First-principles data

Crystal	Space group	System	Method	Remark	Result
Ni₂GeO₄ (nickel germanate)	Fd-3m	Bi-for-Ni substitution, 1 out of 8	r²SCAN	-	cell spin magnetic moment 13 μ_B; largest atomic spin magnetic moment 1.656 μ_B
Rb2AgRhCl6	-	(10-10) film, about 12 Å thick (on the ordered crystal's own axes), with Na for the outermost Rb	HSE06	-	calculated band gap 2.90 eV
Ca₂LaAg₂Ge₂	-	(11-20)-oriented slab, with a thickness of about 11 Å, orientation given in the ordered crystal's own axes	HSE06	-	density of states within about 0.2 eV of the Fermi energy 0.380 states/eV per atom
Ba₇Sr₄Ca	-	(10-10)-oriented slab, with a thickness of about 12 Å, orientation given in the ordered crystal's own axes	PBEsol	-	lattice parameter a 6.747 Å; length of lattice vector b 16.53 Å; mean distance to the closest neighbouring atom 4.029 Å; vertical height h between the lowest and highest atoms 9.522 Å
NbRu₂Al	Fm-3m	Ca-for-Nb substitution, 1 out of 8	WC	doubtful: it includes the strain energy of another functional's geometry	substitution energy 2.66 eV
FePdNi4	C2/m	(100) surface, 11.3 Å film	EAM (force field)	-	surface energy σ 1.90 J m-2
L12 MgPt₃ (111)	-	6.8-Å-thick slab	PBEsol	-	density of states within about 0.2 eV of the Fermi energy 1.004 states/eV per atom
CdSnPAs	P1	neutral P vacancy, 32-atom cell	r2SCAN+D3(BJ)	doubtful: the moment doesn't fit the electron count, so bands are partly filled on this k-mesh	calculated occupied-unoccupied gap 0.000 eV
HfRhPtAl	I-4m2	Sc-for-Hf substitution, 1 out of 8	r2SCAN+SOC	-	density of states within about 0.4 eV of the Fermi energy 0.290 states/eV per atom
ordered HgSe₀.₂Te₀.₈ (100)	I-4	15.3-Å-thick slab	HSE06	-	electron affinity χ 4.28 eV
InPbClI₂	Cmcm	atomically thin sheet, number of layers: 2	SOGGA	-	ionization energy 5.34 eV
BaMg₂Ag₄Zn (11-20)	R-3m	11.5-Å-thick slab	optB88-vdW	-	calculated band gap 0.00 eV
IrGaAl₄ (010)	I4₁/amd	4.2-Å-thick slab	r²SCAN	-	density of states within about 0.2 eV of the Fermi energy 0.435 states/eV per atom
Bi₂Sb₂Se₃Te₃	P2/m	-	rVV10	-	formation energy -0.22 eV atom⁻¹
Ni₃CuAl₃	R3m	-	PBEsol	-	lattice parameter a 2.670 Å; c-axis lattice parameter 42.20 Å; density ρ 6.127 g cm⁻³; mean distance to the closest neighbouring atom 2.468 Å; minimum interatomic distance 2.408 Å
Hf₆Ta₄AlGaC₄	Cm	-	PBEsol	-	formation energy -0.54 eV atom⁻¹
MgCd₂Y₃Au₂Ag	Amm2	-	LDA	-	density of states within about 0.4 eV of the Fermi energy 0.700 states/eV per atom
ScHf₅Si₄	P4/m	-	PBEsol	-	density of states within about 0.4 eV of the Fermi energy 0.712 states/eV per atom
Co3PtNi3	P63/m	(0001) surface, 8.2 Å film	r²SCAN	-	mean distance to the closest neighbouring atom 2.455 Å; z_max − z_min of the slab's atomic positions 6.387 Å; minimum interatomic distance 2.430 Å
Al₆N₅As	R3	Er-for-Al substitution (site 2 of 4), 1 out of 12	mTASK	-	cell spin magnetic moment 3 μ_B; largest atomic spin magnetic moment 2.841 μ_B
ZrCuGe	I4/mmm	-	r2SCAN+SOC	-	density of states within about 0.4 eV of the Fermi energy 0.315 states/eV per atom
TaRhCoZn	F-43m	neutral Ta antisite on the Co site, supercell of 32 atoms	r²SCAN	doubtful	density of states within about 0.4 eV of the Fermi energy 0.405 states/eV per atom; spin polarization P close to the Fermi level 18.08 %; cell spin magnetic moment 9.426 μ_B; largest atomic spin magnetic moment 1.452 μ_B
MnSnSe₄	C2/m	-	LDA	-	density of states within about 0.2 eV of the Fermi energy 0.369 states/eV per atom; spin polarization P close to the Fermi level -14.92 %; largest atomic spin magnetic moment 2.676 μ_B
CoPt₅	P-62m	-	MS-B86bl	-	net magnetic moment μ 0.70 μ_B/atom